r2SCAN+rVV10 predicts that vacancy-compensated Ca-doped ZrO₂ (monoclinic, P21/c) with 6.25% Ca on cation sites and 3.12% vacancies on O sites (film constrained in plane to the (001) net of the polar phase, biaxially strained by +2%, own lowest-energy orientation, alloy modeled by one Zr₃₀Ca₂O₆₂ SQS) has an effective coordination number of Ca of 5.9, a mean bond length of calcium atoms of 2.264 Å, an effective coordination number of Zr of 6.5, a mean bond length of zirconium atoms of 2.135 Å, an effective coordination number of O of 3.4 and a mean bond length of oxygen atoms of 2.141 Å.
r2SCAN+rVV10 gives Ruddlesden-Popper Sr5Ti4O13 with 2 Ca for Sr in 2 formula units (lowest arrangement found, stress-free, space group Cc) (remark: not checked against measurements) an effective coordination number of Ca of 6.5, a largest deviation of Ca from its ideal lattice site of 0.19 Å, an avg. bond distance for Ti of 1.951 Å, a minimum bond length around Ti of 1.895 Å, an effective coordination number of Ti of 5.9 and a largest deviation of Ti from its ideal lattice site of 0.15 Å.